DFT results

| compound | symmetry | case | theory | result |
|---|---|---|---|---|
| CsAsF6(11-20) surface | P3m1 | atoms: as cut | r2SCAN | ionization potential (semilocal DFT) 9.79 eV; semilocal EA 2.83 eV |
| NaSbBr6(0001) surface | R-3 | - | r2SCAN+rVV10 | ionization potential (semilocal DFT) 7.47 eV; semilocal EA 6.22 eV |
| RaPtO3(11-20) surface | P63mc | against: water | r2SCAN+rVV10 | ionization potential (semilocal DFT) 5.20 eV; semilocal EA 2.91 eV; E_CBM − E(H⁺/H₂) at pH 7 (semilocal functional, vacuum energy scale) 1.12 eV; VBM depth below the O₂/H₂O level at pH 7 (semi-local functional) -0.05 eV; limiting driving force for water splitting at pH 7 (semilocal DFT) -0.05 eV |